## Ta atom dissolved interstitially in amorphous Pd80Si20, geometry-optimized from the largest cavities, site average
r2SCAN results
remark: a learned potential made the glass
QB(Ta) at the TS of the lowest-Ea hop: 1.67 e
volume of the Bader basin of Ta at the easiest hop's saddle: 12.9 Å³
magnetic moment of Ta at the saddle point of the lowest-barrier hop: 0 Bohr magnetons
d_min(Ta–X), X = any atom, at the lowest-energy-barrier saddle point: 2.48 Å

## Re_5 cluster on a 1T-PtSe2 monolayer, adsorbed without reacting with the surface
r²SCAN+rVV10 results
remark: this method missed its lab check; rests on an intact structure that is metastable against reacting with the surface; the flat form isn't level
energy change on going from the flat-lying to the heaped or upright form: -1.62 eV

## pristine GaN(10-10), C atom (in C5HF6O2; bonded to 3 F and C; C-F 1.34 to 1.35 Å, C-C 1.56 Å) of reacted hexafluoroacetylacetone (enol) (split into C5HF6O2 (on Ga and N) and H (on N)), θ = 1.01 nm⁻²
r²SCAN on r²SCAN+rVV10 geometries results
remark: other products may be lower
Bader atomic charge q(C) in the electronic ground state: 1.82 e
q_Bader(C) with the core hole (hole charge included): 0.92 e
adsorbate's uptake of Bader electrons in response to core ionisation (overstates the charge transfer): 0.25

## monoclinic hafnium oxide in P21/c, #14, Ir interstitial defect, charge 0, spin 1/2, about C1 symmetry, nucleus: O with 3 Hf at 2.05 to 2.18 Å and 1 Ir at 2.47 Å, 2.47 Å from the atom with the most spin
r²SCAN on HSE06 geometries results
remark: this charge is never the stable one; the sign means little, as η is near 1
¹⁷O quadrupolar coupling constant CQ: 1.34 MHz

## SiC (silicon carbide) in F-43m, #216, Nb substituting for Si at the Si core of a 30° Shockley partial, Burgers vector 1/6⟨112⟩, line along ⟨110⟩, glide plane (111), core structure: glide set, with its core atoms paired along the line, one defect per 12.3 Å of line
HSE06 on r²SCAN geometries results
remark: the same calculation in r2SCAN missed its lab check in Si
defect–dislocation interaction energy at defect charge q = +1, with attraction counted as positive: 0.71 eV

## beta-gallium oxide, Ca substitutional on Ga paired with a N substitutional on O, charge +3, at a 6-fold site of Ga and a 3-fold site of O, C1 symmetry, local vibrational mode: the 2nd highest of 2, an asymmetric O-N-O stretch
r2SCAN results
remark: its lab check passed, but had no case like this
mode frequency (harmonic): 919 cm-1
harmonic LVM frequency (defect nitrogen as ¹⁵N instead of ¹⁴N): 900 cm-1

## rutile titanium dioxide in P42/mnm, #136, W substitutional on Ti, μ_tot(q = +2) = 0 μB, μ_tot(q = +1) = 1 μB
DD-r²SCAN results
remark: depends on the cell's size; such values missed their lab check
Franck–Condon relaxation energy in charge state +2 after a vertical transition from charge state +1: 1.02 eV
Huang–Rhys factor on the q = +2 potential energy surface, starting from the q = +1 structure: 28
effective phonon energy ħΩ in charge state +2, along the +2/+1 configuration coordinate: 30 meV
effective phonon energy ħΩ in charge state +1, along the +2/+1 configuration coordinate: 27 meV

## amorphous SiO2 with 4.1 OH per nm², band of the antisymmetric Si-O stretch of OH bonded to Si (mixed with the bend of OH bonded to Si; Si-O stretch of OH bonded to Si; one mode per cell), 1.5 nm² cell
r²SCAN+rVV10 results
remark: one small patch, and a learned potential made the glass
mean length of the bonds involved in the stretch: 1.604 Å
longitudinal Cartesian force constant between the bonded atoms: 30.4 eV/Å²
contribution of the assigned motion to the band: 32 %

## CH3OH* dissociation into CH3* and OH* on O-precovered Mo(110) (10.7 O/nm²), supercell area of 1.12 nm²
rev-vdW-DF2 results
remark: not checked against measurements; the layer has a lower arrangement that the search missed
ΔE of reaction with adsorbates at infinite separation: -1.37 eV

## otherwise H-covered Ge(110), reaction SnH3* + H* → SnH2* + H2(g) (elimination from an adsorbed fragment; the group's H leaves with the other site's H) at two bonded surface atoms (Ge-SnH3 and Ge-H), 1.36 nm² cell
transition-state theory on HSE06-D3(BJ)//r²SCAN+rVV10 results
remark: not checked against measurements
log10 of k in 1/s for the activated step at a temperature of 300 °C: -0.1
log10 of k in 1/s for the activated step at a temperature of 400 °C: 1.8
log10 of k in 1/s for the activated step at a temperature of 500 °C: 3.3

## bare Si(100), with buckled dimers (p(2×2)), one impact of a neutral 25 eV Ne atom, incident along the normal, aimed at a point 0.1 Å from the highest Si atom, on a line that passes 0.10 Å from Si at the top and 1.82 Å from Si 1.4 Å below the top, slab at 0 K
r²SCAN molecular dynamics results
remark: not checked against measurements; the slab is thin for this impact; one trajectory, not a mean
final kinetic energy of the scattered Ne atom: 0.90 eV
Ne energy retention on reflection: 3.6 %
off-normal exit angle of the reflected Ne projectile: 33 deg
scattering angle θ of reflected neon (from the direction of incidence): 147 deg

## Pb2ZrTiO6 (PZT 50/50) in R3m, #160, Ru substitutional on Zr
HSE06 results
nearest-neighbour distance dNN of Ru (neighbour: O), charge +3: 1.74 Å
displacement of Ru from the lattice site in charge state +3: 0.15 Å
nearest-neighbour distance dNN of Ru (neighbour: O), charge +2: 1.79 Å
displacement of Ru from the lattice site in charge state +2: 0.17 Å
nearest-neighbour distance dNN of Ru (neighbour: O), charge +1: 1.87 Å
displacement of Ru from the lattice site in charge state +1: 0.16 Å

## Si0.5Ge0.5(100), with OH on each dimer's Si and H on its Ge, on alternate sides of the row, etch step (*GeH)(*Si)2Si(OH) + HCl(g) → (*Si)2SiCl(OH) + *GeH2 (HCl breaking the Si-Ge dimer bond), at a site where one Si atom starts bonded to O at 1.66, Si at 2.35, Si at 2.37, Ge at 2.47 Å, 1.22 nm² cell
HSE06-D3(BJ)//r²SCAN+rVV10 results
remark: not checked against measurements; one random arrangement of the alloy
pre-reaction adsorption energy, negative for a bound state: -0.50 eV
ΔE_rxn (separated reactants → product): -1.08 eV

## amorphous TaC with one Ta atom replaced by Zr, averaged over the different sites
r2SCAN results
remark: a learned potential made the glass
net atomic charge of Zr from Bader analysis: 1.71 e
atoms-in-molecules (AIM) volume of Zr: 12.8 Å³
local magnetic moment of Zr: 0 Bohr magnetons
distance from Zr to its nearest neighbor: 2.26 Å

## elementary step Si3H8* → SiH3SiH2SiH2* + H* on tetragonal MoSi2(112) (Si termination) with C6H6 pre-adsorbed at 1.8 per nm², supercell area of 1.65 nm²
harmonic transition-state theory on RPBE//rev-vdW-DF2 results
remark: an adsorbed state may be short-lived
log10 of the backward rate constant in site⁻¹ s⁻¹ at 300 °C and unit coverages: 1.4

## [Ba(C2H3O2)(H2O)8]⁺ in aqueous solution, tricapped trigonal prismatic, singlet, ligand bound by 1 carboxyl O; ligand, in any protonation state: acetate
ωB97M-V/SMD//B3LYP-D4 with no outer waters results
WBI of the Ba–O bond to the ligand's carboxyl group: 0.06
lowest Ba–O(H2O) WBI: 0.03
max. WBI(Ba–OH2): 0.04

## monoclinic zirconia, Ga substitutional on Zr, charge +1, spin 1, about C1 symmetry, nucleus: O with 1 Ga at 1.89 Å and 2 Zr at 2.14 to 2.15 Å, 2.62 Å from the atom with the most spin
HSE06 results
remark: a lower, rearranged state exists
a_iso(¹⁷O): -6.75 MHz
electron–nuclear dipolar coupling constant T for ¹⁷O (A∥ = A_iso + 2T): 3.45 MHz
¹⁷O quadrupolar coupling constant CQ: -3.55 MHz
EFG asymmetry parameter η: 0.50
N↑ − N↓ in the atom's Voronoi cell: 0.073 electrons
atomic s spin population ρs (PAW sphere): 0.002 electrons

## corundum (alumina), C substitutional on O paired with a F substitutional on O, charge +1, spin 1, about C1 symmetry, nucleus: O with 4 Al at 1.86 to 1.98 Å, 2.72 Å from the atom with the most spin
PBEsol on HSE06 geometries results
remark: the ground state is unsure
a_iso(¹⁷O): -11.1 MHz
electron–nuclear dipolar coupling constant T for ¹⁷O (A∥ = A_iso + 2T): -3.61 MHz
¹⁷O quadrupolar coupling constant CQ: 2.05 MHz
N↑ − N↓ in the atom's Voronoi cell: 0.046 electrons

## InGaZnO4 (amorphous, surface OH: 6.9 nm⁻²), band of the rock of CH3 bonded to Al (2 modes per cell) at the reacting site before the step O-AlMe(OiPr)* + H2O → O-Al(OH)(OiPr)* + CH4 (earlier: AlMe2(OiPr) monomer binds at O-H and loses Me as CH4), 1.2 nm² surface cell
PBEsol results
remark: such values missed their lab check in r2SCAN+rVV10; one small patch, and a learned potential made the glass
intensity-weighted band center in the harmonic approximation: 645 cm-1

## amorphous Si4O5N2, reaction Si-O + H2 → Si-H + H-O of one molecule with one Si-O bond, at one 1.63 Å bond picked as typical, with the attacked Si bonded to 2 O and 2 N, and the leaving O to 2 Si at an angle of 152° to the bond
PBE0-D3(BJ) on r²SCAN+rVV10 geometries results
remark: not checked against measurements; a learned potential made the glass
energy of the pre-reaction complex relative to the gas-phase molecule and the bare glass: -0.17 eV

## amorphous indium gallium zinc oxide with an atomic ratio of In:Ga:Zn = 1:3:6, O atom (of a hydroxyl; neighbours Zn at 1.96 Å (which has 4 O), Zn at 2.01 Å (4 O); H at 0.969 Å; 0.97 Å from the defect) at interstitial H (charge -1; as a hydroxyl; nearest metals Ga at 2.3 Å, Zn at 2.3 Å, Zn at 2.6 Å, Zn at 2.7 Å and Zn at 2.8 Å)
HSE06 ΔSCF on r²SCAN geometries results
remark: a learned potential made the glass; metals trap two of the electrons, and in HSE06 such forms are almost never as stable as charge +1; without the cell's charged background, about 0.2 eV higher per unit of positive charge
O 1s core-level binding energy shift relative to the O average in the defect-free film: 0.13 eV

## AlAs (aluminum arsenide), Te substitutional on As paired with a H interstitial defect, charge 0, C3v symmetry, local vibrational mode: the highest of 2, mainly a stretch of Al-H
RPBE at r²SCAN's lattice results
vibrational wavenumber in the harmonic approximation using a cell with 64 sites and a single k point: 1474 cm-1

## tetragonal strontium titanate in I4/mcm, #140, Hg substitutional on Ti, total magnetic moment 0 μB for q = 0 and 1 μB for q = -1, metastable configuration at q = 0
r2SCAN results
remark: one charge is never the lowest (negative U); depends on the cell's size; may include a distortion of the host itself; such energies were too low in their lab check
Eem^vert (e⁻ capture, initial q = 0): 0.75 eV
vertical photoionisation energy for hole release from charge state 0: 1.55 eV

## gaseous MoCl2(PMe3)2, name: dichlorobis(trimethylphosphine)molybdenum
binary-encounter-Bethe (BEB) theory on G0W0 levels//ωB97X-D3(BJ) results
remark: not checked against measurements; a ground state's spin is unsure
maximum total electron ionization cross section σ_max: 42.9 Å²
incident electron energy at maximum ionization cross section: 65 eV